First-principles data

C4H8N2O (space group P21/c) / r2SCAN+rVV10 / electrons per atom (filled shells, C 2p): 2.7 / band centre from the valence band top (filled shells, C 2p): -5.66 eV / electrons per atom (filled shells, H 1s): 0.7 / band centre from the valence band top (filled shells, H 1s): -5.75 eV / electrons per atom (filled shells, O 2p): 4.7 / band centre from the valence band top (filled shells, O 2p): -3.22 eV
aluminum monotelluride (AlTe) (space group R3m) / r2SCAN+rVV10 / electrons per atom (filled shells, Al 3p): 1.9 / electrons per atom (filled shells, Te 5s): 1.7 / band centre from the valence band top (filled shells, Te 5s): -11.56 eV / electrons per atom (filled shells, Te 5p): 4.3 / band centre from the valence band top (filled shells, Te 5p): -3.07 eV
Ni3RhSi4 (space group Pm) / r2SCAN meta-GGA / electrons per atom (filled shells, Ni 3d): 8.9 / band centre from the Fermi level (filled shells, Ni 3d): -2.87 eV / electrons per atom (filled shells, Rh 4d): 8.4 / band centre from the Fermi level (filled shells, Rh 4d): -3.75 eV / electrons per atom (filled shells, Si 3p): 2.8 / band centre from the Fermi level (filled shells, Si 3p): -4.58 eV
InRh2Zn (space group P4/mmm) / r2SCAN meta-GGA / electrons per atom (filled shells, Rh 4d): 8.6 / band centre from the Fermi level (filled shells, Rh 4d): -2.12 eV / electrons per atom (filled shells, Zn 3d): 10 / band centre from the Fermi level (filled shells, Zn 3d): -6.88 eV / electrons per atom (filled shells, In 5s): 1.0 / band centre from the Fermi level (filled shells, In 5s): -6.66 eV
SrMg10Ag2 (space group Fmmm) / r2SCAN meta-GGA / electrons per atom (filled shells, Ag 4d): 9.9 / band centre from the Fermi level (filled shells, Ag 4d): -5.20 eV
Ba2ZnGa4Ge3 (space group P-4m2) / r2SCAN meta-GGA / electrons per atom (filled shells, Ba 5p): 5.9 / band centre from the Fermi level (filled shells, Ba 5p): -13.99 eV / electrons per atom (filled shells, Zn 3d): 10 / band centre from the Fermi level (filled shells, Zn 3d): -7.44 eV / electrons per atom (filled shells, Ga 4s): 1.3 / band centre from the Fermi level (filled shells, Ga 4s): -6.35 eV
Bi2PbRb2Sn (space group P3m1) / r2SCAN+rVV10 / electrons per atom (filled shells, Sn 5s): 1.7 / band centre from the valence band top (filled shells, Sn 5s): -6.85 eV / electrons per atom (filled shells, Sn 5p): 2.6 / band centre from the valence band top (filled shells, Sn 5p): -2.21 eV / electrons per atom (filled shells, Bi 6s): 1.7 / band centre from the valence band top (filled shells, Bi 6s): -10.81 eV
Al7Ni2Sc3 (space group R-3m) / r2SCAN meta-GGA / electrons per atom (filled shells, Sc 3d): 1.8 / band centre from the Fermi level (filled shells, Sc 3d): -1.53 eV / electrons per atom (filled shells, Ni 3d): 9.0 / band centre from the Fermi level (filled shells, Ni 3d): -2.14 eV / electrons per atom (filled shells, Al 3p): 2.5 / band centre from the Fermi level (filled shells, Al 3p): -3.49 eV
Pd3Se2 (space group Cmcm) / r2SCAN meta-GGA / electrons per atom (filled shells, Pd 4d): 9.2 / band centre from the Fermi level (filled shells, Pd 4d): -2.83 eV / electrons per atom (filled shells, Se 4p): 4.3 / band centre from the Fermi level (filled shells, Se 4p): -4.60 eV
La2Rh4AgSn3 (space group P-4m2) / r2SCAN meta-GGA / electrons per atom (filled shells, La 5d): 2.0 / band centre from the Fermi level (filled shells, La 5d): -2.43 eV / electrons per atom (filled shells, La 4f): 0.2 / band centre from the Fermi level (filled shells, La 4f): -1.67 eV / electrons per atom (filled shells, Rh 4d): 8.5 / band centre from the Fermi level (filled shells, Rh 4d): -2.27 eV
Cl6K3Sc (space group R-3) / r2SCAN+rVV10 / electrons per atom (filled shells, K 3p): 6.0 / band centre from the valence band top (filled shells, K 3p): -10.93 eV / electrons per atom (filled shells, Sc 3d): 1.5 / electrons per atom (filled shells, Cl 3p): 5.6 / band centre from the valence band top (filled shells, Cl 3p): -0.92 eV
FeO15Sr5Ti4 (space group C2/m) / r2SCAN+U / electrons per atom (filled shells, Fe 3d): 5.6 / band centre from the valence band top (filled shells, Fe 3d): -5.67 eV / electrons per atom (filled shells, Ti 3d): 1.9 / band centre from the valence band top (filled shells, Ti 3d): -3.41 eV / electrons per atom (filled shells, O 2p): 5.1 / band centre from the valence band top (filled shells, O 2p): -2.35 eV
Ba4La2Cu6O13 (space group Fmmm) / r2SCAN+U / electrons per atom (filled shells, Cu 3d): 9.2 / band centre from the valence band top (filled shells, Cu 3d): -3.63 eV / electrons per atom (filled shells, O 2p): 5.1 / band centre from the valence band top (filled shells, O 2p): -2.16 eV
Sc3CBi (space group Pm-3m) / r2SCAN meta-GGA / electrons per atom (filled shells, Sc 3d): 1.9 / band centre from the Fermi level (filled shells, Sc 3d): -2.52 eV / electrons per atom (filled shells, C 2p): 3.5 / band centre from the Fermi level (filled shells, C 2p): -3.13 eV / electrons per atom (filled shells, Bi 6s): 1.6 / band centre from the Fermi level (filled shells, Bi 6s): -12.21 eV
La2Ru4IrB4 (space group Fmmm) / r2SCAN meta-GGA / electrons per atom (filled shells, Ir 5d): 7.8 / band centre from the Fermi level (filled shells, Ir 5d): -3.00 eV / electrons per atom (filled shells, B 2p): 2.3 / band centre from the Fermi level (filled shells, B 2p): -3.60 eV
CaIn2Mg (space group P4/mmm) / r2SCAN meta-GGA / electrons per atom (filled shells, In 5s): 1.5 / band centre from the Fermi level (filled shells, In 5s): -5.20 eV / electrons per atom (filled shells, In 5p): 2.7 / band centre from the Fermi level (filled shells, In 5p): -2.10 eV
AuIn3O6 (space group P-1) / r2SCAN meta-GGA / electrons per atom (filled shells, O 2p): 4.9 / band centre from the valence band top (filled shells, O 2p): -2.54 eV
AsBa2CdP (space group Cmc21) / r2SCAN+rVV10 / electrons per atom (filled shells, As 4p): 4.8 / band centre from the valence band top (filled shells, As 4p): -1.29 eV / electrons per atom (filled shells, P 3p): 4.8 / band centre from the valence band top (filled shells, P 3p): -1.60 eV
Al4Co2Ir (space group R-3m) / r2SCAN meta-GGA / electrons per atom (filled shells, Co 3d): 8.1 / band centre from the Fermi level (filled shells, Co 3d): -1.47 eV / electrons per atom (filled shells, Ir 5d): 8.2 / band centre from the Fermi level (filled shells, Ir 5d): -3.53 eV / electrons per atom (filled shells, Al 3p): 2.2 / band centre from the Fermi level (filled shells, Al 3p): -3.92 eV
Na3NbO4 (space group C2/m) / r2SCAN meta-GGA / electrons per atom (filled shells, Nb 4d): 2.6 / band centre from the valence band top (filled shells, Nb 4d): -2.90 eV / electrons per atom (filled shells, O 2p): 5.0 / band centre from the valence band top (filled shells, O 2p): -1.44 eV
NiRh5Ga4 (space group P4/mmm) / r2SCAN meta-GGA / electrons per atom (filled shells, Ga 4p): 2.1 / band centre from the Fermi level (filled shells, Ga 4p): -4.76 eV
Ca3Cu2Pd7 (space group R-3m) / r2SCAN meta-GGA / electrons per atom (filled shells, Pd 4d): 9.5 / band centre from the Fermi level (filled shells, Pd 4d): -2.73 eV / electrons per atom (filled shells, Cu 3d): 9.8 / band centre from the Fermi level (filled shells, Cu 3d): -2.39 eV
C12H11CdCl2N5O3 (space group P-1) / r2SCAN+rVV10 / electrons per atom (filled shells, N 2p): 3.0 / band centre from the valence band top (filled shells, N 2p): -5.51 eV / electrons per atom (filled shells, H 1s): 0.7 / band centre from the valence band top (filled shells, H 1s): -6.12 eV / electrons per atom (filled shells, Cl 3p): 5.7 / band centre from the valence band top (filled shells, Cl 3p): -1.82 eV
Ag2Al3Zn4 (space group C2/m) / r2SCAN meta-GGA / electrons per atom (filled shells, Ag 4d): 9.8 / band centre from the Fermi level (filled shells, Ag 4d): -5.46 eV / electrons per atom (filled shells, Zn 3d): 10 / band centre from the Fermi level (filled shells, Zn 3d): -7.99 eV / electrons per atom (filled shells, Al 3p): 2.9 / band centre from the Fermi level (filled shells, Al 3p): -4.35 eV